Relaxed structures from a DFT study of the Zn vacancy at the threading screw (c-type) dislocation in ZnO (P63mc)

They can include metastable forms and reference structures, such as a clean host or a free molecule. Learned potentials proposed many of the starting structures, and made any amorphous part.

The defect in the dipole's cell (O336Zn335, charge -2), relaxed in r2SCAN:
671
Lattice="17.7143 -19.567 2.6031 20.9673 19.567 -2.603 0 0 10.4225" pbc="T T T"
O 27.658 12.121 -1.464
O 16.538 14.803 -1.518
O 18.076 12.07 -1.436
O 21.255 12.112 -1.276
O 24.455 12.133 -1.285
O 19.651 14.924 -1.194
Zn 14.76 10.247 -1.096
O 22.851 14.955 -1.1
Zn 16.39 7.485 -0.859
Zn 27.703 10.235 -0.891
Zn 16.403 12.967 -0.91
Zn 26.083 7.437 -0.769
Zn 18.01 10.226 -0.807
O 21.262 17.778 -0.839
Zn 19.61 7.436 -0.668
Zn 21.23 10.244 -0.68
Zn 24.464 10.251 -0.707
Zn 19.613 13.048 -0.674
Zn 26.092 13.043 -0.686
Zn 17.984 4.656 -0.573
Zn 22.851 7.442 -0.639
Zn 22.842 13.055 -0.595
Zn 17.957 15.851 -0.593
Zn 24.484 4.635 -0.542
Zn 21.228 4.653 -0.477
Zn 21.199 15.856 -0.428
O 35.563 1.828 -0.203
Zn 19.619 1.881 -0.228
Zn 22.865 1.872 -0.233
O 5.121 4.653 -0.081
Zn 1.85 0.899 0.121
Zn 5.103 0.892 0.123
O 8.297 4.781 0.108
Zn 14.593 -0.888 0.209
Zn 27.617 -0.873 0.166
Zn 8.307 0.849 0.22
Zn 37.252 0.88 0.167
O 32.102 1.736 0.234
O 9.761 2.135 0.201
O 34.014 4.605 0.294
O 9.989 7.47 0.426
Zn 16.347 -3.667 0.541
Zn 26.068 -3.664 0.499
Zn 33.941 0.696 0.486
Zn 6.72 3.669 0.527
O 11.6 10.282 0.547
Zn 30.757 -1.533 0.634
O 11.641 4.654 0.621
O 11.461 -4.653 0.651
O 30.812 4.634 0.72
Zn 11.53 1.55 0.782
O 13.21 7.477 0.785
Zn 27.617 -6.569 0.901
Zn 14.76 -6.506 0.871
Zn 29.161 -3.91 0.927
Zn 13.134 -3.594 0.887
Zn 9.822 3.934 0.949
Zn 8.28 6.592 0.872
O 29.246 7.441 0.938
O 14.812 10.289 0.885
Zn 32.485 3.533 1.026
O 8.29 -4.618 1.122
O 32.628 -2.127 1.053
O 13.437 1.999 1.105
O 14.826 4.702 1.149
O 27.584 4.653 1.147
O 16.42 7.476 1.12
O 27.64 10.242 1.087
O 16.427 13.107 1.062
O 9.965 -1.718 1.234
O 29.225 1.809 1.169
Zn 11.537 6.542 1.226
O 26.015 7.453 1.206
O 18.025 10.277 1.169
Zn 30.855 -6.557 1.277
Zn 11.571 -6.509 1.277
O 19.608 7.437 1.31
O 22.819 7.444 1.341
O 21.225 10.266 1.299
O 24.43 10.276 1.272
O 19.637 13.098 1.307
O 26.052 13.089 1.296
Zn 9.956 -9.338 1.416
O 5.109 -4.614 1.425
O 17.983 4.612 1.407
O 24.423 4.619 1.439
Zn 30.921 6.464 1.391
Zn 13.143 9.365 1.366
O 22.839 13.088 1.384
O 18.035 15.929 1.399
Zn 32.494 -3.987 1.487
Zn 9.98 -3.696 1.541
O 21.203 4.617 1.503
Zn 14.746 12.182 1.487
Zn 8.355 -6.519 1.644
O 35.837 -1.859 1.646
O 6.722 -1.812 1.607
O 26.06 1.809 1.598
Zn 29.283 3.736 1.578
Zn 29.308 9.298 1.565
O 21.242 15.9 1.555
O 16.347 1.771 1.68
O 22.832 1.806 1.749
Zn 13.141 3.836 1.674
Zn 27.683 6.523 1.723
Zn 14.749 6.6 1.657
Zn 16.361 9.37 1.687
Zn 16.323 15.012 1.717
O 3.514 -1.804 1.757
O 19.585 1.805 1.754
Zn 26.062 9.315 1.818
Zn 27.672 12.076 1.774
Zn 17.98 12.159 1.799
Zn 30.857 1.01 1.869
Zn 17.965 6.528 1.903
Zn 19.595 9.329 1.884
Zn 22.834 9.325 1.931
Zn 24.454 12.127 1.945
Zn 6.76 -3.744 2.031
Zn 16.328 3.728 2.007
Zn 26.087 3.728 2.039
Zn 21.211 6.525 2.01
Zn 24.452 6.518 1.954
Zn 21.212 12.131 1.958
Zn 19.581 14.946 2.037
O 17.92 -0.994 2.097
O 21.194 -0.983 2.073
O 24.461 -0.986 2.085
O 1.87 0.996 2.104
O 5.135 0.989 2.112
O 37.269 1.014 2.15
Zn 22.83 14.919 2.126
Zn 3.499 -3.729 2.184
O 14.561 -1.048 2.242
O 27.718 -1.006 2.155
Zn 27.715 0.932 2.21
O 8.355 1.014 2.221
Zn 19.579 3.735 2.183
Zn 22.833 3.728 2.187
Zn 8.264 -0.923 2.31
Zn 11.06 -0.638 2.291
Zn 14.628 0.961 2.308
O 33.881 1.309 2.31
O 19.576 -3.758 2.374
O 22.835 -3.756 2.373
O 30.874 -0.84 2.417
Zn 24.487 0.955 2.444
Zn 21.187 17.702 2.369
O 19.575 -14.922 2.477
O 16.324 -3.757 2.521
O 26.102 -3.75 2.489
Zn 5.125 -0.954 2.466
Zn 37.275 -0.952 2.477
Zn 1.884 -0.941 2.504
Zn 17.96 0.947 2.466
Zn 21.218 0.949 2.484
O 6.755 3.76 2.518
O 16.29 -14.947 2.589
O 21.203 -12.123 2.629
O 17.963 -6.537 2.632
O 21.203 -6.532 2.562
O 24.459 -6.529 2.639
O 17.95 -12.148 2.673
O 24.421 -12.072 2.738
O 19.581 -9.334 2.664
O 22.817 -9.306 2.682
O 11.539 1.125 2.723
O 16.347 -9.354 2.792
O 14.729 -6.581 2.847
Zn 19.57 -1.832 2.803
Zn 22.836 -1.827 2.799
Zn 3.489 1.828 2.834
O 8.353 6.576 2.848
O 14.706 -12.143 2.867
O 26.076 -9.317 2.856
O 27.699 -6.522 2.877
O 13.085 -3.802 2.876
O 29.346 -3.738 2.866
Zn 16.294 -1.81 2.869
Zn 26.103 -1.804 2.884
Zn 6.713 1.829 2.941
O 9.95 3.856 2.901
Zn 21.196 -15.892 3.025
Zn 32.8 -1.512 2.993
Zn 35.618 1.759 2.985
O 32.424 3.89 2.988
O 10.001 9.333 3.011
Zn 17.95 -15.901 3.056
O 13.106 -9.334 3.057
Zn 17.979 -4.629 3.136
Zn 21.212 -4.623 3.062
Zn 24.46 -4.61 3.12
Zn 5.1 4.636 3.139
Zn 19.588 -13.096 3.219
O 11.477 -12.135 3.171
Zn 19.6 -7.449 3.245
Zn 29.353 -1.741 3.205
Zn 9.813 1.928 3.246
O 11.602 6.505 3.208
Zn 14.709 -15.981 3.275
Zn 16.354 -13.126 3.336
Zn 22.808 -13.081 3.255
Zn 17.99 -10.295 3.334
Zn 21.205 -10.264 3.285
Zn 22.821 -7.419 3.256
O 11.501 -6.517 3.258
O 30.938 -6.447 3.255
Zn 14.782 -4.684 3.344
O 13.213 9.307 3.345
Zn 24.409 -10.216 3.392
O 9.893 -9.322 3.394
Zn 16.396 -7.478 3.379
Zn 26.041 -7.422 3.418
Zn 27.668 -4.598 3.382
O 32.592 -3.602 3.433
Zn 13.196 -1.94 3.435
Zn 8.253 4.694 3.414
O 30.835 6.521 3.368
Zn 14.768 -10.292 3.527
O 9.78 -3.84 3.511
Zn 32.587 1.992 3.548
O 29.089 3.886 3.55
Zn 34.15 4.652 3.467
O 29.245 9.319 3.545
O 14.833 12.128 3.462
Zn 13.137 -13.129 3.595
Zn 27.651 -10.214 3.636
O 8.264 -6.552 3.625
O 13.136 3.591 3.642
O 14.785 6.466 3.631
Zn 9.931 7.472 3.641
Zn 13.173 -7.471 3.681
Zn 29.272 -7.382 3.714
O 27.589 6.571 3.702
O 16.409 9.296 3.664
O 16.455 14.972 3.696
Zn 11.558 -10.292 3.835
Zn 11.554 -4.635 3.849
Zn 30.91 -4.503 3.819
O 30.699 1.474 3.826
O 26.018 9.335 3.796
Zn 11.557 10.303 3.773
O 18.037 12.121 3.774
O 27.637 12.111 3.753
Zn 11.475 4.657 3.875
O 17.992 6.469 3.882
O 24.409 6.489 3.935
O 19.62 9.294 3.861
O 22.826 9.31 3.911
O 21.237 12.127 3.938
O 24.445 12.149 3.925
Zn 9.958 -7.471 4.045
O 6.696 -3.65 4.021
O 11.355 -1.372 4.001
O 16.362 3.649 3.984
O 25.994 3.669 4.027
Zn 30.88 4.608 3.95
O 21.206 6.486 3.988
Zn 13.125 7.468 4.031
O 19.647 14.951 4.021
Zn 14.755 10.288 4.118
O 22.857 14.959 4.109
O 3.485 -3.672 4.164
O 27.483 0.807 4.21
O 19.576 3.679 4.16
O 22.789 3.68 4.165
Zn 29.296 7.442 4.155
Zn 16.372 13.1 4.249
O 8.193 -0.794 4.288
O 33.99 -0.779 4.317
O 14.606 0.841 4.307
Zn 28.926 2.091 4.273
Zn 14.684 4.625 4.342
Zn 16.345 7.455 4.346
Zn 27.685 10.228 4.33
Zn 8.282 -4.77 4.402
Zn 9.566 -2.147 4.38
O 5.076 -0.876 4.445
O 17.924 0.891 4.443
O 24.374 0.885 4.423
Zn 12.768 1.734 4.366
Zn 27.594 4.759 4.443
Zn 17.976 10.262 4.387
O 21.271 17.766 4.354
O 1.873 -0.882 4.481
O 37.319 -0.866 4.454
O 21.167 0.894 4.462
Zn 19.576 7.45 4.536
Zn 26.028 7.485 4.451
Zn 21.206 10.255 4.531
Zn 24.439 10.272 4.508
Zn 19.594 13.062 4.537
Zn 26.083 13.057 4.528
Zn 5.108 -4.655 4.65
Zn 17.929 4.65 4.639
Zn 22.817 7.457 4.574
Zn 22.832 13.06 4.618
Zn 17.982 15.883 4.567
Zn 35.55 -1.791 4.731
Zn 21.185 4.662 4.732
Zn 24.422 4.658 4.667
O 19.58 -1.878 4.784
O 22.826 -1.881 4.78
O 3.524 1.875 4.815
Zn 16.235 1.862 4.809
Zn 21.219 15.848 4.792
Zn 6.682 -1.874 4.93
O 16.344 -1.878 4.858
O 26.09 -1.871 4.87
O 6.821 1.863 4.925
Zn 26.012 1.873 4.892
O 17.972 -15.807 5.034
O 21.222 -15.811 5.005
O 21.218 -4.652 5.043
Zn 3.471 -1.878 4.994
Zn 19.545 1.881 4.972
Zn 22.792 1.881 4.98
O 35.645 1.851 4.975
O 17.965 -4.653 5.117
O 24.488 -4.647 5.104
O 29.369 -1.844 5.126
O 5.151 4.643 5.122
O 14.73 -15.803 5.241
O 19.605 -13.037 5.197
O 22.842 -13.025 5.235
O 19.6 -7.446 5.224
O 22.849 -7.429 5.236
O 10.146 1.886 5.175
O 16.358 -13.037 5.314
O 17.992 -10.262 5.313
O 21.224 -10.235 5.265
O 14.794 -4.78 5.324
Zn 17.975 -0.887 5.317
Zn 21.211 -0.897 5.299
Zn 24.456 -0.89 5.301
Zn 27.751 -0.871 5.348
Zn 1.875 0.9 5.33
Zn 5.145 0.892 5.34
O 24.46 -10.216 5.369
O 16.386 -7.493 5.357
O 26.102 -7.439 5.395
O 27.757 -4.645 5.353
O 13.33 -2.133 5.411
Zn 14.778 -0.843 5.423
Zn 8.492 0.888 5.425
Zn 37.295 0.882 5.365
O 8.404 4.653 5.383
Zn 17.935 -17.745 5.455
O 14.74 -10.24 5.506
Zn 34.042 0.74 5.512
O 32.619 2.084 5.508
O 34.11 4.738 5.457
O 13.122 -12.999 5.567
Zn 19.605 -3.678 5.605
Zn 22.848 -3.681 5.598
O 9.998 7.445 5.62
Zn 19.593 -14.947 5.708
O 13.107 -7.466 5.665
O 29.361 -7.427 5.692
Zn 16.369 -3.666 5.731
Zn 26.097 -3.656 5.723
Zn 16.372 -14.957 5.825
O 11.499 -10.263 5.816
Zn 21.219 -6.477 5.794
O 11.453 -4.651 5.847
O 31.046 -4.574 5.802
Zn 6.739 3.663 5.757
O 11.629 4.647 5.847
O 11.593 10.239 5.75
Zn 17.997 -12.146 5.905
Zn 21.208 -12.117 5.86
Zn 19.606 -9.303 5.895
Zn 22.818 -9.277 5.918
Zn 18 -6.485 5.856
Zn 24.456 -6.465 5.871
Zn 30.842 1.497 5.929
Zn 24.403 -12.083 5.983
Zn 16.407 -9.345 6.025
O 9.886 -7.465 6.028
Zn 29.336 -3.548 6.009
Zn 11.562 -1.545 5.994
O 30.808 4.634 5.951
O 13.197 7.445 6.007
Zn 14.79 -12.13 6.088
Zn 26.051 -9.282 6.083
Zn 14.818 -6.588 6.097
Zn 27.685 -6.458 6.092
Zn 9.954 3.593 6.091
Zn 8.329 6.5 6.065
O 29.234 7.47 6.139
O 14.809 10.251 6.096
Zn 13.272 -3.929 6.165
O 16.466 12.993 6.226
Zn 13.169 -9.343 6.285
O 9.658 -1.996 6.324
O 28.963 1.969 6.258
Zn 32.607 3.838 6.324
O 14.802 4.616 6.315
O 16.404 7.439 6.323
O 27.652 10.286 6.309
Zn 11.56 -12.154 6.408
O 8.268 -4.694 6.378
O 13.128 1.718 6.436
O 27.584 4.7 6.415
O 26.011 7.48 6.428
O 18.035 10.231 6.364
Zn 11.561 -6.533 6.461
Zn 30.894 -6.41 6.465
Zn 11.521 6.508 6.461
O 19.613 7.426 6.516
O 21.231 10.267 6.51
O 24.434 10.29 6.486
O 19.643 13.093 6.517
O 26.066 13.107 6.507
Zn 9.958 -9.344 6.623
O 5.109 -4.602 6.631
O 17.982 4.617 6.623
O 24.423 4.62 6.647
Zn 30.905 6.502 6.566
O 22.822 7.446 6.553
Zn 13.141 9.335 6.573
O 22.848 13.097 6.596
O 18.062 15.936 6.561
Zn 32.512 -3.553 6.698
Zn 13.111 3.698 6.737
O 21.208 4.617 6.712
Zn 14.756 12.146 6.682
O 35.812 -1.764 6.784
O 32.733 -1.65 6.797
O 16.371 1.814 6.807
Zn 14.737 6.522 6.828
Zn 29.313 9.325 6.779
O 21.26 15.908 6.77
Zn 8.343 -6.588 6.893
Zn 9.952 -3.829 6.899
O 6.75 -1.765 6.904
O 26.052 1.776 6.871
Zn 29.271 3.783 6.9
Zn 16.363 9.335 6.883
Zn 16.478 14.822 6.934
O 3.521 -1.799 6.976
O 19.585 1.812 6.956
O 22.821 1.808 6.963
Zn 27.679 6.576 6.963
Zn 26.072 9.349 7.036
Zn 18.017 12.094 7.011
Zn 17.966 6.531 7.112
Zn 19.61 9.313 7.094
Zn 22.842 9.329 7.143
Zn 6.761 -3.72 7.232
Zn 16.327 3.748 7.228
Zn 26.082 3.714 7.24
Zn 21.216 6.523 7.221
Zn 24.455 6.52 7.169
Zn 21.226 12.132 7.169
Zn 24.47 12.143 7.158
O 17.952 -0.982 7.306
O 21.207 -0.979 7.282
O 24.466 -0.994 7.288
O 1.888 0.994 7.315
O 5.165 1 7.324
Zn 19.604 14.94 7.256
Zn 22.853 14.927 7.344
O 17.965 -17.688 7.437
Zn 3.505 -3.726 7.402
O 27.793 -1.055 7.396
O 14.735 -1.009 7.424
O 37.3 1.018 7.357
Zn 19.582 3.739 7.388
Zn 22.835 3.731 7.404
Zn 8.465 -0.957 7.528
Zn 31.482 -0.525 7.516
Zn 12.024 0.648 7.496
Zn 14.824 0.929 7.51
Zn 27.777 0.935 7.472
O 8.527 1.051 7.459
O 19.59 -3.753 7.587
O 22.84 -3.762 7.58
Zn 34.331 -0.882 7.643
O 34.046 1.058 7.551
Zn 21.244 17.705 7.611
O 19.597 -14.921 7.688
O 16.341 -3.755 7.723
O 26.093 -3.769 7.704
Zn 1.893 -0.942 7.716
Zn 5.136 -0.942 7.692
Zn 37.361 -0.939 7.672
Zn 24.46 0.942 7.667
Zn 17.966 0.96 7.663
Zn 21.209 0.951 7.695
O 6.765 3.755 7.736
O 16.332 -14.925 7.807
O 21.22 -12.131 7.84
O 17.974 -6.537 7.838
O 21.21 -6.538 7.773
O 17.971 -12.139 7.885
O 19.593 -9.335 7.875
O 22.831 -9.327 7.896
O 24.456 -6.54 7.85
O 11.555 -1.117 7.936
O 24.459 -12.126 7.958
O 16.366 -9.337 8.003
O 29.339 -3.832 7.99
Zn 19.592 -1.828 8.02
Zn 22.842 -1.835 8.009
O 30.843 1.187 7.969
Zn 3.512 1.831 8.041
O 8.358 6.569 8.041
O 14.749 -12.092 8.069
O 26.073 -9.344 8.06
O 14.749 -6.568 8.075
O 27.691 -6.579 8.065
O 13.147 -3.85 8.118
Zn 16.373 -1.825 8.142
Zn 26.101 -1.817 8.058
Zn 6.791 1.809 8.091
O 10.007 3.798 8.08
Zn 21.217 -15.892 8.234
Zn 35.698 1.815 8.242
O 9.976 9.305 8.22
Zn 17.973 -15.901 8.27
O 13.112 -9.318 8.267
Zn 17.997 -4.632 8.338
Zn 21.22 -4.63 8.274
Zn 24.453 -4.623 8.342
O 32.491 3.772 8.287
Zn 14.733 -15.95 8.432
Zn 19.601 -13.096 8.432
O 11.488 -12.111 8.394
O 11.499 -6.497 8.445
O 30.927 -6.536 8.443
Zn 5.111 4.622 8.361
O 11.595 6.506 8.443
Zn 16.372 -13.108 8.546
Zn 22.821 -13.094 8.47
Zn 21.212 -10.271 8.498
Zn 19.607 -7.452 8.456
Zn 22.824 -7.437 8.467
Zn 27.661 -4.66 8.539
Zn 13.277 -1.92 8.455
Zn 29.211 -1.943 8.509
O 30.847 6.487 8.549
Zn 18.002 -10.29 8.55
Zn 24.421 -10.259 8.597
O 9.894 -9.292 8.605
Zn 16.416 -7.471 8.606
Zn 26.033 -7.45 8.619
Zn 14.843 -4.685 8.63
Zn 9.889 1.939 8.648
Zn 8.309 4.676 8.551
O 13.207 9.3 8.555
Zn 14.784 -10.254 8.745
O 32.652 -3.883 8.704
Zn 32.572 1.833 8.673
O 13.316 3.835 8.708
Zn 34.19 4.632 8.749
O 14.836 12.088 8.67
Zn 13.189 -13.034 8.817
Zn 27.644 -10.248 8.84
O 14.836 6.542 8.81
O 29.255 9.295 8.758
Zn 13.173 -7.453 8.882
Zn 29.256 -7.431 8.914
O 8.313 -6.458 8.868
O 9.96 -3.584 8.868
O 29.259 3.617 8.868
O 27.649 6.479 8.935
Zn 9.919 7.45 8.865
O 16.434 9.308 8.865
Zn 11.558 -10.263 9.048
Zn 30.871 -4.622 8.986
Zn 11.54 4.628 9.046
O 26.046 9.303 9.012
Zn 11.533 10.245 8.989
Zn 11.622 -4.645 9.1
O 31.006 -1.382 9.131
O 18.017 6.472 9.095
O 24.44 6.47 9.146
O 19.648 9.275 9.073
O 22.847 9.296 9.121
O 6.731 -3.643 9.211
O 11.735 1.375 9.211
O 16.403 3.647 9.219
O 26.044 3.645 9.217
Zn 30.948 4.612 9.178
O 21.234 6.475 9.2
Zn 13.139 7.459 9.224
Zn 9.975 -7.446 9.277
O 3.511 -3.67 9.381
O 19.616 3.674 9.368
O 22.833 3.674 9.381
Zn 29.325 7.42 9.385
Zn 32.823 -2.145 9.537
O 8.488 -0.835 9.528
O 14.902 0.792 9.492
O 27.756 0.819 9.473
Zn 6.745 -7.43 9.585
Zn 8.408 -4.612 9.571
Zn 10.323 -1.727 9.587
O 37.393 -0.853 9.639
O 34.23 -0.798 9.617
O 18.021 0.878 9.643
O 24.467 0.886 9.644
Zn 29.563 1.743 9.558
Zn 13.525 2.144 9.584
Zn 27.721 4.613 9.6
Zn 14.811 4.766 9.597
O 1.921 -0.883 9.691
O 5.168 -0.884 9.669
O 21.229 0.892 9.675
Zn 5.153 -4.634 9.864
Zn 6.853 -1.853 10.033
O 19.551 -1.878 10.001
O 22.802 -1.883 9.99
O 26.018 -1.892 10.04
Zn 26.168 1.845 10.03
O 3.492 1.877 10.022
O 16.264 -1.867 10.128
O 6.74 1.88 10.08
Zn 16.409 1.875 10.13
O 17.976 -15.807 10.25
O 21.226 -15.808 10.214
Zn 3.537 -1.87 10.199
Zn 35.766 -1.879 10.175
O 21.195 -4.653 10.254
O 24.45 -4.658 10.322
O 17.932 -4.65 10.322
O 14.725 -15.809 10.421
O 19.595 -13.032 10.41
O 22.832 -13.039 10.448
O 19.577 -7.443 10.437
O 22.824 -7.437 10.446
O 12.943 -1.891 10.386
O 16.349 -13.037 10.527
O 17.97 -10.249 10.529
O 21.208 -10.239 10.477
O 27.622 -4.795 10.516
O 28.995 -2.202 10.465
Zn 17.933 -0.892 10.536
Zn 21.189 -0.9 10.513
Zn 24.421 -0.89 10.523
O 24.434 -10.241 10.573
O 16.34 -7.453 10.582
O 26.042 -7.498 10.598
O 14.682 -4.661 10.6
Zn 17.964 -17.741 10.674
O 14.728 -10.243 10.724
O 13.121 -13.035 10.796
Zn 19.581 -3.681 10.816
Zn 22.823 -3.681 10.814
Zn 19.599 -14.942 10.919
O 13.09 -7.459 10.863
O 29.307 -7.493 10.9
Zn 16.372 -14.955 11.029
O 11.497 -10.266 11.026
Zn 21.202 -6.479 11.006
O 30.914 -4.746 10.975
Zn 17.988 -12.137 11.116
Zn 21.204 -12.12 11.072
Zn 19.594 -9.302 11.108
Zn 22.807 -9.286 11.126
Zn 17.981 -6.48 11.075
Zn 24.432 -6.475 11.08
Zn 24.404 -12.109 11.183
Zn 16.384 -9.317 11.238
Zn 14.784 -12.129 11.313
Zn 26.021 -9.328 11.298
O 9.895 -7.456 11.254
Zn 13.162 -9.327 11.5
Zn 11.557 -12.154 11.615
O 17.933 -17.693 12.655
